Computed values

At the r2SCAN+rVV10 level, Ta3Mo3N4 (P4mm) shows an enthalpy of formation of -0.93 eV per atom.

At the r2SCAN, of the electrons alone, at long wavelengths level, BaTa2O6 (Cmcm) shows a double refraction of 0.159 and an optical refractive index of 2.168.

At the r2SCAN+U level, SrLaScTiO6 (Pc) shows an incompressibility of 174 GPa.

According to r2SCAN, CaTiN2 (I-42d) has an enthalpy of formation of -1.56 eV per atom.

At the r2SCAN level, the (010) surface of Co2SiP (P21/c) (spin-unpolarized) shows an E_vac − EF of 4.88 eV.

At the r2SCAN level, the (111) surface of RbCdBr3 (rubidium cadmium bromide) (Pnma) shows an E_surf of 0.19 J/m².

According to the study of adsorption in HSE06 (starting from r2SCAN's structures), the (10-12) surface of Mg2CdO3 (P-3m1) (remark: at this coverage) has a HSE06 ΔE_ads(H) of 0.36 eV.

According to LDA, the (10-10) surface of Sc6RuTe2 (P-62m) has an E_vac − EF of 3.34 eV.